Computed values

Crystal & Space group & Method & Calculated E_gap [eV] \\
\hline
ordered CsNa0.5Li0.5Se & P-4m2 & HSE06 hybrid DFT & 3.35 \\